Calculated properties

Formula	Space group	Case	Functional	Remark	Result
bare, unpassivated (001) surface of the monoclinic polymorph of HfO2	-	F atom (bonded to 2 Hf of the surface) of reacted SiF4 (split into F3Si (on Hf and O) and F (on Hf)), coverage 0.95 per nm²	HSE06 ΔSCF on r2SCAN+rVV10 geometries	not checked against measurements; the surface is metastable, as it has a lower form; other products may be lower	F 1s core-electron binding energy shift (ΔCEBE) relative to F bound to Si in an isolated SiF4 molecule -4.01 eV
amorphous In-Ga-Zn oxide (In:Ga:Zn = 1:2:1)	-	H atom (neighbours Ga at 1.56 Å (which has 3 O); nearest O at 2.59 and 2.62 Å) at interstitial H (charge -1; as H on metal; nearest metals Ga at 1.6 Å, Zn at 2.6 Å, Ga at 2.8 Å, Zn at 2.9 Å and In at 3.0 Å)	HSE06 on r2SCAN geometries	such values missed their lab check, which had only other elements; a learned potential made the glass; usually not the lowest form at this charge; includes a lasting rearrangement of the glass	²H C_Q 0.079 MHz; quadrupolar asymmetry parameter ηQ 0.05
hexagonal La2O3	P-3m1	Y on La's site, charge +1, spin 1/2, about C1 symmetry, nucleus: La with 7 O at 2.33 to 2.80 Å, 2.8 Å from the atom with the most spin	r2SCAN on HSE06 geometries	-	spin density integrated over the atom's Voronoi cell -0.006 electrons
ordered Hf0.5Zr0.5O2	Pc, #7	V_O–C_O center, polar orthorhombic phase, Hf and Zr in alternate (001) planes, charge +3, at a 3-fold site of O, C1 symmetry, local vibrational mode: the only one, mainly a stretch of O-C	HSE06 at r2SCAN's lattice	its lab check passed, but had no case like this	harmonic vibrational frequency 1066 cm⁻¹
ZrSiO4	I41/amd, #141	V_Si defect, charge 0, spin 1, about C1 symmetry, nucleus: Zr with 8 O at 1.97 to 2.37 Å, 4.27 Å from the atom with the most spin	DD-PBE0 on HSE06 geometries	a lower, rearranged state exists; the state is in doubt; the isotropic part is numerically unsure by about 3 MHz; the isotropic part lacks core polarization	isotropic ⁹¹Zr HFCC -3.46 MHz
a single Pd adatom on bare AlN(10-10)	-	-	r2SCAN+rVV10	-	closest Al separation at the diffusion saddle point (lowest-barrier hop) 2.40 Å; hTS of the easiest hop (zero at the clean surface's outermost atom) 1.41 Å; Bader charge at the transition state of the lowest-barrier hop -0.27 e; absolute Hirshfeld spin moment of the adatom at the saddle point of the easiest hop 0.00 Bohr magnetons
CoH(PF3) adsorbed on the Co/Si termination of CoSi2(110)	-	-	rev-vdW-DF2	-	d_min(Co–Si), adsorbate Co to surface Si 2.39 Å; shortest bond from adsorbate Co to surface Co 2.64 Å; d_min(H–Co), adsorbate H to surface Co 1.67 Å; d_min(H–Si), adsorbate H to surface Si 1.83 Å; intra-adsorbate Co–P bond length 2.06 Å; intra-adsorbate F–P bond length 1.58 Å
reaction AlH3(N(CH3)3)* → AlH2(N(CH3)3)* + H* on Al/Sc-terminated Al3Sc(111) precovered with 3.4 N(CH3)2 per nm²	-	1.16 nm² cell	RPBE//rev-vdW-DF2	the layer rearranges into a higher form than its reference, and a lower one may exist; an adsorbed state may be short-lived; the reactant is unbound in this method, so this means little	energy barrier for the surface reaction from the adsorbed initial state 0.14 eV
ZrO2(-111) (monoclinic, clean surface)	-	ordered monolayer of the thiol C11H22S (R-SH → RS* + H*, R = undec-10-enyl, H* on a surface anion)	optB88-vdW on rev-vdW-DF2 geometries	this kind of calculation missed its lab check; at one density or more, protons moved, so the layer isn't quite the equation's product	surface coverage giving the lowest energy per molecule, out of 2.25 and 4.51 2.25 molecules/nm²
interstitial O atom near the interface of Al2SiO5 with GaN(0001)	-	0.4 Å into the amorphous Al2SiO5 from interface 2, the N face, (000-1), of GaN against Al2SiO5, bonded to 1 H + 1 N at charge 0, bonded to 2 Al at charge -2	HSE06 hybrid DFT	one site in one model; a metastable level; includes a wider rearrangement of the stack; the defect moves or rebonds away from this site; this method missed its lab check	trap energy ET − EV for the 0/-1 transition, with respect to the GaN valence band 0.82 eV; E_CBM(GaN) − ε(0/-1) 2.39 eV; Fermi level above the amorphous Al2SiO5 VBM at which charge states 0 and -1 have equal formation energy 1.76 eV; separation between the amorphous Al2SiO5 conduction-band edge and the 0/-1 trap level, EC − Et 3.95 eV; trap energy ET − EV for the -1/-2 transition, with respect to the GaN valence band 0.53 eV; E_CBM(GaN) − ε(-1/-2) 2.68 eV
intermediate in the gas-phase ligand-exchange reaction WH(O)Cl3 + BH3 → WH2(O)Cl2 + BH2Cl	-	singlet, with both the old and the new bonds	ωB97X-D3(BJ)	-	W-Cl internuclear distance for the bond broken in going from reactants to products 2.60 Å; Mayer bond index of the W-Cl bond that the reaction cleaves 0.41; B-H internuclear distance for the bond broken in going from reactants to products 1.35 Å; Mayer bond index of the B-H bond that the reaction cleaves 0.43; W–H separation for the bond created by the reaction 1.82 Å; MBO of the W–H bond that forms in the reaction 0.48
bixbyite In2O3	Ia-3	Te on O's site, in its lowest form at each charge	HSE06 hybrid DFT	not checked against measurements	(+2/0) defect level above the top of the valence band 2.19 eV; pressure coefficient of ε(+2/0) − EV 8 meV/GPa; pressure coefficient of EC − ε(+2/0) 29 meV/GPa
amorphous HfSiO4	-	reaction Si-O + CH3OH → Si-OCH3 + H-O of one molecule with one Si-O bond, at one 1.62 Å bond picked as typical, with the attacked Si bonded to 4 O, and the leaving O to 2 Si at an angle of 133° to the bond	r2SCAN+rVV10	not checked against measurements; a learned potential made the glass; the search is unsure in glasses with a metal	energy of the pre-reaction complex relative to the gas-phase molecule and the bare glass 0.92 eV
Ni_3 cluster on the clean wurtzite ZnO(10-10) surface	-	lowest form found, unreacted with the surface	GGA-PBEsol	the same calculation in r2SCAN+rVV10 missed its lab check; rests on an intact structure that is metastable against reacting with the surface; a cluster changed between flat and heaped in this method; the heaped form may be barely stable, or a saddle	energy per atom relative to the bulk metal 1.79 eV; per-atom atomization energy of the supported cluster, to free atoms and the bare surface 3.67 eV
gaseous Ru(CO)4(py)	-	name: tetracarbonyl(pyridine)ruthenium	G0W0@ωB97X-D3(BJ)//ωB97X-D3(BJ)	not checked against measurements	ionisation energy of occupied level 7, counted from the highest, degenerate levels grouped 13.9 eV; ionisation energy of occupied level 8, counted from the highest, degenerate levels grouped 14.3 eV; ionisation energy of occupied level 9, counted from the highest, degenerate levels grouped 14.6 eV; ionisation energy of occupied level 10, counted from the highest, degenerate levels grouped 14.9 eV; ionisation energy of occupied level 11, counted from the highest, degenerate levels grouped 15.1 eV; ionisation energy of occupied level 12, counted from the highest, degenerate levels grouped 15.1 eV
the reaction Hf(NH)F3* → HfF3* + NH* on Hf/N-terminated HfN(100)	-	-	rev-vdW-DF2	this method puts whole depositions too far uphill	reaction energy with each species adsorbed separately 1.93 eV
Si2N2O	Cmc21, #36	P_Si–P_Si center, in its lowest form at each charge	HSE06 hybrid DFT	the pair may not be bound; not checked against measurements	lowest principal elastic dipole moment at charge +2 and EF = Ev (positive sign: defect expands the lattice) -16.8 eV; intermediate principal component of the defect elastic dipole in charge state +2, Fermi energy at the valence-band maximum, positive for a defect that expands the host -14.2 eV; largest principal value of the elastic dipole tensor in charge state +2 with the Fermi level at the VBM (positive for lattice expansion) -10.6 eV
amorphous oxide of Ga and Zn in the atomic ratio 5:1	-	O atom (of a hydroxyl; neighbours Ga at 1.85 Å (which has 4 O), Zn at 2.12 Å (4 O); H at 0.982 Å; 0.98 Å from the defect) at interstitial H (charge +1; as a hydroxyl; nearest metals Ga at 2.3 Å, Zn at 2.4 Å, Zn at 2.8 Å, Ga at 3.0 Å and Ga at 3.3 Å), 1 eV broadening, energy scale calibrated to ZnO's measured peak	LAK with a full core hole on r2SCAN geometries	not checked against measurements; a learned potential made the glass	maximum cross-section σ_max of the 1st of 2 O K-edge absorption peaks 1.29 Mb; O K-edge absorption cross section at the 2nd of 2 peaks 0.83 Mb
Mo2N	I41/amd, #141	Pt_Mo defect	r2SCAN meta-GGA	not checked against measurements; the host's order may not be its lowest; the perfect host can distort, which makes this less sure; the ideal crystal is unstable in this method; may not be converged with the cell's size	solution energy of Pt relative to bulk Pt and bulk Mo 1.00 eV
β-Si3N4	-	Ta_Si defect, charge -1, atom: N with 2 Si at 1.66 to 1.69 Å and 1 Ta at 1.95 Å, 1.9 Å from the defect	r2SCAN ΔSCF	such values missed their lab check; the ground state's spin is unsure	N 1s core-level shift relative to the same site in the perfect crystal -1.62 eV; N 1s core-level binding energy shift relative to the average over N sites in the perfect crystal -1.52 eV; N 1s initial-state CLS vs. the equivalent site in defect-free bulk -1.28 eV; final-state term of the N 1s CLS (referenced to the equivalent site in the defect-free bulk) -0.34 eV
H2O on Mo(321) at an initial Cp coverage of 2.4 nm⁻²	-	1.67 nm² cell	optB88-vdW//rev-vdW-DF2	the same calculation in rev-vdW-DF2 missed its lab check on clean surfaces; the layer has a lower arrangement that the search missed; the clean surface's cell may differ in width	change in adsorbate binding energy from the clean surface (positive = weakened, negative = strengthened) 0.24 eV
V_O–N complex near the a-Al2O3/a-InGaZn4O7 interface	-	6.4 Å into the amorphous InGaZn4O7 from interface 1	TASK	one site in one model; shallow levels aren't counted; the passivant doesn't stay bonded at the defect; a nearby site is lower; a lower state of another sort isn't counted; includes a wider rearrangement of the stack; a more oxidized form may be more stable	stable defect charge at EF − EV = 0, with EV that of a-InGaZn4O7 5 e
amorphous InGaZnO4 surface model (OH coverage = 6.9 nm⁻²)	-	band of the O-H stretch of hydrogen-bonded OH bonded to Sn (one mode per cell) at the reacting site after the step O-SnMe3* + H2O → O-SnMe2(OH)* + CH4 (earlier: SnMe4 binds at O-H and loses Me as CH4), 1.2 nm² cell	r2SCAN+rVV10	not checked against measurements; one small patch, and a learned potential made the glass; the product may have lower forms	infrared band strength per cell for out-of-plane polarisation 14 km/mol
tetragonal (P42/nmc) HfO2 with S on 1.56% of the anion sites	-	stress-free, Hf32O63S cell	r2SCAN+rVV10	the tetragonal cell is distorted, and is tetragonal only on average	mean Bader charge on Hf atoms 2.72 e; mean Bader charge on O atoms -1.36 e; mean Bader charge on S atoms -1.19 e
bare TiN(100)	-	ordered monolayer of the phosphonic acid C11H26NO3P (R-PO(OH)2 → RPO3H* + ½ H2, R = 11-aminoundecyl)	r2SCAN+rVV10 on rev-vdW-DF2 geometries	this kind of calculation missed its lab check	energetically most favorable coverage on a per-molecule basis (out of 3.2, 3.74 and 4.48) 4.48 molecules/nm²
Zr-doped wurtzite AlN with Zr on 6.25% of cation sites and charge-compensating vacancies on 2.08% of cation sites	-	(0001) film at -3% biaxial strain, one quasi-random Al44Zr3N48 cell, uniform polarization reversal through the layered hexagonal structure	GGA-PBEsol	the same calculation in r2SCAN+rVV10 missed its lab check; real films switch at far lower fields	forward intrinsic coercive field (maximum-slope estimate from the switching path) 40.5 MV/cm; ideal coercive field from the steepest point of the switching energy profile, backward 40.4 MV/cm
intermediate in the gas-phase ligand-exchange reaction TiBr4 + Ga(CH3)3 → Ti(CH3)Br3 + Ga(CH3)2Br	-	singlet, with both the old and the new bonds	ωB97X-D3(BJ)	-	entropy difference ΔS vs. free reactants (298 K, 1 bar) -175.3 J/(mol K); bond length d_Ti–Ga of the additional bond between the two reacting species 2.74 Å; MBO(Ti–Ga) for the additional bond between reactants 1 and 2 0.22; bond length d_Ti–C of the additional bond between the two reacting species 2.94 Å; MBO(Ti–C) for the additional bond between reactants 1 and 2 0.16; total Hirshfeld charge of the reactant 1 fragment -0.10 e
amorphous In-Zn oxide (In:Zn = 1:3)	-	O atom (bonded to 1 In and 3 Zn; 3.80 Å from the defect) at an O vacancy holding one H (charge +1; as H on metal; the missing O was bonded to 3 In and 1 Zn; nearest metals In at 2.0 Å, In at 2.3 Å, Zn at 2.6 Å, In at 2.7 Å and In at 3.6 Å)	HSE06 on r2SCAN geometries	such values missed their lab check; a learned potential made the glass	electric quadrupole coupling constant C_Q of the O-17 nucleus 3.73 MHz
pair of In2S3 monolayers isostructural with α-In2Se3 and stacked fourfold side to fourfold side as AcBbA (lower) and BcCaB (upper)	-	under a vertical pressure of 8 GPa, sites lettered from the bottom, anions in capitals	HSE06-D3(BJ) on r2SCAN+rVV10 geometries	not checked against measurements; a layer's own planes slip at some shifts, so it may keep its form only by symmetry	Δφ (electrostatic potential in vacuum, above minus below) 70.4 mV
the gas-phase protolysis SiF4 + CH3C(O)OH → SiF3OC(CH3)(O) + HF	-	-	transition-state theory with Eckart tunneling on PW6B95-D3(BJ)//ωB97X-D3(BJ)	the same calculation in ωB97M-V missed its lab check on rates; part of the path wasn't followed, so the barrier may be higher	log₁₀ of the rate coefficient in cm³ molecule⁻¹ s⁻¹ at 100 °C in the high-pressure limit -19.8; log₁₀ of the rate coefficient in cm³ molecule⁻¹ s⁻¹ at 200 °C in the high-pressure limit -18.6; log₁₀ of the rate coefficient in cm³ molecule⁻¹ s⁻¹ at 300 °C in the high-pressure limit -17.8; log₁₀ of the rate coefficient in cm³ molecule⁻¹ s⁻¹ at 400 °C in the high-pressure limit -17.2
Br-covered Si(001)-2×1	-	neutral N atom on Si's site, 2.36 nm² cell	r2SCAN+rVV10	this method missed its lab check	ΔE_seg (ninth layer to top layer, Br of that site removed as ½ Br2), negative if favourable -0.21 eV
the reaction Ir(CH2CHCH2)(CO)3* → Ir(CH2CHCH)(CO)3* + H* on Ir(211) precovered with 7.7 CO per nm²	-	1.82 nm² cell	r2SCAN+rVV10//rev-vdW-DF2	the same calculation in rev-vdW-DF2 missed its lab check on clean surfaces' barriers; an adsorbed state may be short-lived; it may split as it lands; only an estimate, as no saddle converged	energy barrier for the surface reaction from the adsorbed initial state 1.16 eV